Ba2CaCu2HgO6 in P4/mmm by HSE06 => calculated smallest valence-to-conduction band separation at the same k-point 2.39 eV, calculated band gap including spin-orbit coupling 1.48 eV
KCd2GaO4 in I-42m by HSE06 => calculated smallest valence-to-conduction band separation at the same k-point 2.40 eV, calculated band gap including spin-orbit coupling 2.38 eV
Na₃Mn₂TaS₆ in C2/m, monoclinic by HSE06 => calculated smallest valence-to-conduction band separation at the same k-point 1.59 eV, calculated band gap including spin-orbit coupling 1.52 eV
TlCaErBr₆ in P3̄1c, trigonal by HSE06 (remark: 4f levels left out) => calculated smallest valence-to-conduction band separation at the same k-point 4.86 eV, calculated band gap including spin-orbit coupling 4.43 eV, calculated smallest same-k valence-to-conduction gap with SOC 4.48 eV
Co₆O₅F₇ in P1, triclinic by HSE06 => calculated smallest valence-to-conduction band separation at the same k-point 1.93 eV
Rb₂CuHgF₆ in I4/mmm, tetragonal by HSE06 => calculated smallest valence-to-conduction band separation at the same k-point 3.66 eV, calculated band gap including spin-orbit coupling 3.60 eV
ordered Rb₀.₅Na₁.₅S in C2/m, monoclinic by r2SCAN+rVV10 => calculated smallest valence-to-conduction band separation at the same k-point 2.37 eV
Rb₃AuCl₆ in P2₁/c, monoclinic by r2SCAN+rVV10 => calculated smallest valence-to-conduction band separation at the same k-point 1.87 eV, calculated band gap including spin-orbit coupling 1.86 eV
Tl3Mn2Cl7 in I4/mmm by HSE06 => calculated smallest valence-to-conduction band separation at the same k-point 4.76 eV, calculated band gap including spin-orbit coupling 4.38 eV
C₁₂H₁₄N₂O₃ in P1̄, triclinic by r2SCAN+rVV10 => calculated smallest valence-to-conduction band separation at the same k-point 2.02 eV
AgCuSbS₄ in Imma, orthorhombic by HSE06 => calculated smallest valence-to-conduction band separation at the same k-point 0.71 eV
Cs₃La₃PuO₈ in R3̄m, rhombohedral by HSE06 => calculated smallest valence-to-conduction band separation at the same k-point 3.17 eV
K₂NaVCl₆ in Fm3̄m, cubic by HSE06 => calculated smallest valence-to-conduction band separation at the same k-point 3.11 eV
Sr₂NBr in R3̄m, rhombohedral by HSE06 => calculated smallest valence-to-conduction band separation at the same k-point 2.94 eV, calculated band gap including spin-orbit coupling 2.86 eV
CsTiF₄ in P4/nmm, tetragonal by HSE06 => calculated smallest valence-to-conduction band separation at the same k-point 3.52 eV
BaSr₂In₂O₆ in I4/mmm, tetragonal by HSE06 => calculated smallest valence-to-conduction band separation at the same k-point 2.86 eV, calculated band gap including spin-orbit coupling 2.11 eV